DFT results

Task: estimate the r²SCAN result for GdRh3B [Pm-3m].
Answer: mass density 10.74 g/cm³, crystal binding energy relative to isolated atoms 6.10 eV atom⁻¹ and electronic density of states at the Fermi level N(EF) 0.46 per eV per atom

Task: estimate the r²SCAN+rVV10 result for CsHg4P3 [P4/mmm].
Answer: mass density 8.25 g/cm³, E_hull (compound itself excluded from the hull) 296 meV atom⁻¹, crystal binding energy relative to isolated atoms 1.74 eV atom⁻¹ and electronic density of states at the Fermi level N(EF) 0.20 per eV per atom

Q: What does PBE give for LiP [P21/c]?
A: The mass density is 2.01 g/cm³, the E_hull (compound itself excluded from the hull) is -13 meV atom⁻¹ and the crystal binding energy relative to isolated atoms is 3.09 eV atom⁻¹.
In the lab, it shows a density of 2.022 g/cm³ (LiAs type, single crystal, X-ray density, X-ray diffraction).

Q: What does r²SCAN+rVV10 give for BaTe3 [P-421m]?
A: The mass density is 6.16 g/cm³, the E_hull (compound itself excluded from the hull) is -10 meV atom⁻¹ and the crystal binding energy relative to isolated atoms is 3.52 eV atom⁻¹.